Simulation summary

| Compound | Space group | System | Method | Remark | Result |
|---|---|---|---|---|---|
| cubic molybdenum iron nitride Mo₃Fe₃N | Fd3̄m | -3% uniaxial deformation along [110] | DFT (PBE) | not the ground state; doubtful: the cells may be in different spin or electronic states, so their differences needn't come from the stated change | mean density of states in a window of roughly ±0.4 eV centred on EF 1.019 states/eV per atom; spin polarisation of the electronic states near the Fermi level 2.52 %; largest local spin magnetic moment μ_spin 1.454 μ_B; elastic strain energy 7.209 meV per atom |
| monoclinic hafnium molybdenum titanium oxide HfMo₂TiO₈ | P2/m | - | r²SCAN+D3(BJ) | - | mean density of states in a window of roughly ±0.4 eV centred on EF 0.301 states/eV per atom; spin polarisation of the electronic states near the Fermi level 99.37 %; largest local spin magnetic moment μ_spin 1.048 μ_B |
| orthorhombic niobium tungsten sulfide NbW₃S₈ | Pmm2 | +0.5% (010) biaxial strain | vdW-DF-C09 | doubtful | mean density of states in a window of roughly ±0.4 eV centred on EF 0.228 states/eV per atom |
| rhombohedral Ta₂Si₄C₅ | R3̄m | - | rev-vdW-DF2 | - | mean density of states in a window of roughly ±0.4 eV centred on EF 0.182 states/eV per atom |
| rhombohedral vanadium niobium carbide VNbC₂ | R3̄m | - | MS2 | - | mean density of states in a window of roughly ±0.4 eV centred on EF 0.433 states/eV per atom |
| tetragonal sodium iron cadmium arsenide Na₂FeCdAs₂ | P4̄m2 | ferromagnetic order | DFT (PBEsol) | - | mean density of states in a window of roughly ±0.4 eV centred on EF 0.664 states/eV per atom; spin polarisation of the electronic states near the Fermi level -64.41 %; largest local spin magnetic moment μ_spin 2.939 μ_B |
| rhombohedral Sb | R3̄m | - | PBEsol+D3(BJ) | doubtful | mean density of states in a window of roughly ±0.4 eV centred on EF 0.226 states/eV per atom |
| MgMn6Ga3As3 | P-6m2 | +2.4% biaxial strain in the (0001) plane | DFT (PBEsol) | - | mean density of states in a window of roughly ±0.4 eV centred on EF 0.597 states/eV per atom; spin polarisation of the electronic states near the Fermi level -19.94 %; largest local spin magnetic moment μ_spin 2.268 μ_B |
| monoclinic Ti₄GeSi₇ | C2 | ε = +2.4% along [001], all other strain components zero | DFT (PBEsol) | - | mean density of states in a window of roughly ±0.4 eV centred on EF 0.392 states/eV per atom |
| monoclinic TiPt₃SSe₇ | Pm | P = 2 GPa | PBE+D3(BJ) | - | mean density of states in a window of roughly ±0.4 eV centred on EF 0.264 states/eV per atom |
| orthorhombic nickel silicide NiSi | Pnma | fixed TiSi cell | MS2 | - | mean density of states in a window of roughly ±0.4 eV centred on EF 0.555 states/eV per atom |
| monoclinic TaNbCN | Cm | - | DFT (LDA) | - | mean density of states in a window of roughly ±0.4 eV centred on EF 0.383 states/eV per atom |
| ZrNb5N6 | R32 | +1.5% biaxial strain in the (10-10) plane | DFT (PBE) | doubtful: the average over energy may be far from the value at the Fermi level itself, and can even change the other way | mean density of states in a window of roughly ±0.4 eV centred on EF 0.294 states/eV per atom |
| trigonal titanium telluride Ti₂Te₃ | P3̄1c | +0.8% uniaxial deformation along [0001] | DFT (LDA) | - | mean density of states in a window of roughly ±0.4 eV centred on EF 0.831 states/eV per atom |
| Ti8Si5Ge3 | C2/m | - | DFT (PBE) | doubtful: the average over energy may be far from the value at the Fermi level itself, and can even change the other way | mean density of states in a window of roughly ±0.4 eV centred on EF 0.590 states/eV per atom |
| orthorhombic nickel niobium sulfide NiNb₂S₅ | Cmcm | - | DFT (PBE) | - | mean density of states in a window of roughly ±0.4 eV centred on EF 0.282 states/eV per atom |
| tetragonal scandium gold germanide ScAuGe | P4₂/mmc | - | DFT (PBE) | - | mean density of states in a window of roughly ±0.4 eV centred on EF 0.680 states/eV per atom; total-energy difference E − E(ordered F4̄3m) 316.4 meV per atom |
| orthorhombic cobalt germanide CoGe | Pnma | - | DFT (PBE) | doubtful | mean density of states in a window of roughly ±0.4 eV centred on EF 0.696 states/eV per atom |
| cubic indium telluride In₃Te₄ | Fd3̄m | - | DFT (LDA) | - | mean density of states in a window of roughly ±0.4 eV centred on EF 0.311 states/eV per atom |
| WSe3 | P6/mmm | - | PBE+SOC | - | mean density of states in a window of roughly ±0.4 eV centred on EF 0.727 states/eV per atom |
| trigonal Ge₂V₂Te₅ | P3m1 | - | rVV10 | doubtful | mean density of states in a window of roughly ±0.4 eV centred on EF 0.651 states/eV per atom; spin polarisation of the electronic states near the Fermi level 81.88 % |
| orthorhombic Fe-Pt-Ni-Ag compound Fe₅Pt₂Ni₄Ag | Pmm2 | sheared by +2.25% between the [010] and [001] axes | vdW-DF2 | - | mean density of states in a window of roughly ±0.4 eV centred on EF 0.776 states/eV per atom; spin polarisation of the electronic states near the Fermi level -54.19 %; largest local spin magnetic moment μ_spin 2.853 μ_B |
| In7GaNSb7 | Cm | - | DFT (PBE) | - | mean density of states in a window of roughly ±0.4 eV centred on EF 0.167 states/eV per atom |
| tetragonal Cu₂SiO₄ | I4₁/amd | - | DFT (PBE) | - | mean density of states in a window of roughly ±0.4 eV centred on EF 0.192 states/eV per atom; spin polarisation of the electronic states near the Fermi level -5.51 %; largest local spin magnetic moment μ_spin 0.588 μ_B |